v2-sregTM predicts that the point defect Hg_Ir^0 in trigonal Ir2HgO6 in P-31m (27-atom cell) has an electronic DOS in a window of about ±0.4 eV centered on the Fermi energy of 0.707 states/eV per atom, a net μ_spin per cell of 0.030 μ_B and a largest single-site spin moment (m_max) of 0.014 μ_B.
PBEsol predicts that orthorhombic Co2InAg3Cu4 in Amm2 has an electronic DOS in a window of about ±0.4 eV centered on the Fermi energy of 0.694 states/eV per atom, a spin polarization near EF of -52.15 % and a largest single-site spin moment (m_max) of 1.538 μ_B.
PBEsol predicts that the point defect K_Sr in trigonal SrLaPd2As2 in P-3m1 (1 in 4) (remark: doubtful) has an electronic DOS in a window of about ±0.4 eV centered on the Fermi energy of 0.393 states/eV per atom.
As measured, Ni3Fe (Pm-3m) has an ordered moment of 3 μB (for Fe, ordered alloy, approximate value, neutron scattering). HSE06 predicts that L12 Ni3Fe in Pm-3m has an electronic DOS in a window of about ±0.4 eV centered on the Fermi energy of 0.239 states/eV per atom, a spin polarization near EF of -9.58 % and a largest single-site spin moment (m_max) of 3.544 μ_B.
AM05 predicts that orthorhombic AgCuIn4 in Fmmm has an electronic DOS in a window of about ±0.4 eV centered on the Fermi energy of 0.358 states/eV per atom.
PBEsol gives tetragonal La3GaO in P4/mmm an electronic DOS in a window of about ±0.4 eV centered on the Fermi energy of 0.878 states/eV per atom.
r²SCAN+SOC predicts that RuCu4Al10 in I4/mmm has an electronic DOS in a window of about ±0.4 eV centered on the Fermi energy of 0.353 states/eV per atom.
PBEsol gives the point defect Nb_i^0 in trigonal Ba3YNb2O9 in P-3m1 (30-atom cell) an electronic DOS in a window of about ±0.4 eV centered on the Fermi energy of 0.234 states/eV per atom.
HSE06 predicts that the point defect Zn_Cu in hexagonal Hf4CuGaC2 in P-6m2 (1 in 4) has an electronic DOS in a window of about ±0.4 eV centered on the Fermi energy of 0.380 states/eV per atom.
LDA gives the point defect W_Rh in L12 TaRh3 (1 in 24) an electronic DOS in a window of about ±0.4 eV centered on the Fermi energy of 0.633 states/eV per atom.
optPBE-vdW gives the point defect Co_Fe in D019 Fe3Ga (1 in 18) an electronic DOS in a window of about ±0.4 eV centered on the Fermi energy of 0.792 states/eV per atom, a spin polarization near EF of -23.39 %, a net μ_spin per cell of 38.73 μ_B and a largest single-site spin moment (m_max) of 2.282 μ_B.
HSE06 gives a neutral Al vacancy in Ru3NiAl4 in I4/mmm (32-atom cell) an electronic DOS in a window of about ±0.4 eV centered on the Fermi energy of 0.409 states/eV per atom.
optB86b-vdW gives trigonal VMoC in P3m1 an electronic DOS in a window of about ±0.4 eV centered on the Fermi energy of 0.505 states/eV per atom.
SG4 predicts that the point defect S_P in tetragonal BaPt2P in I41/amd (1 in 8) has an electronic DOS in a window of about ±0.4 eV centered on the Fermi energy of 0.326 states/eV per atom.
When MnCo2Sn (Fm-3m) is measured, the ordered moment is 3.6 μB (L2_1, for Mn). LDA predicts that MnCo2Sn in Fm-3m has an electronic DOS in a window of about ±0.4 eV centered on the Fermi energy of 0.510 states/eV per atom, a spin polarization near EF of 32.26 % and a largest single-site spin moment (m_max) of 3.390 μ_B.
HSE06 gives YNi3Si3 in I4/mmm an electronic DOS in a window of about ±0.4 eV centered on the Fermi energy of 0.278 states/eV per atom.
HSE06 gives tetragonal BaRuP in P4/nmm an electronic DOS in a window of about ±0.4 eV centered on the Fermi energy of 0.440 states/eV per atom.
HSE06 predicts that the point defect Ni_i^0 in tetragonal Pd4NiAlP in P4/mmm (28-atom cell) has an electronic DOS in a window of about ±0.4 eV centered on the Fermi energy of 0.213 states/eV per atom.
r²SCAN+D3(BJ)+SOC gives tetragonal Hf2ZrIr9 in P4/mmm an electronic DOS in a window of about ±0.4 eV centered on the Fermi energy of 0.696 states/eV per atom.
MS-PBEl predicts that hexagonal Co11Cu3 in P-6m2 has an electronic DOS in a window of about ±0.4 eV centered on the Fermi energy of 0.734 states/eV per atom, a spin polarization near EF of -58.89 % and a largest single-site spin moment (m_max) of 1.796 μ_B.
AM05 gives orthorhombic Ge3Si6C in Imm2 (remark: doubtful: the average over energy may be far from the value at the Fermi level itself, and can even change the other way) an electronic DOS in a window of about ±0.4 eV centered on the Fermi energy of 0.082 states/eV per atom.
r2SCAN predicts that the point defect Sc_Ta (next to 2 Mo, 2 Ta and 4 W) in orthorhombic Ta3W3Mo2 in Amm2 (1 in 12) has an electronic DOS in a window of about ±0.4 eV centered on the Fermi energy of 0.651 states/eV per atom.
WC predicts that tetragonal YSc2InN in P4/mmm has an electronic DOS in a window of about ±0.4 eV centered on the Fermi energy of 0.484 states/eV per atom.
PBEsol gives hexagonal BaIrO3 in P63mc an electronic DOS in a window of about ±0.4 eV centered on the Fermi energy of 0.453 states/eV per atom.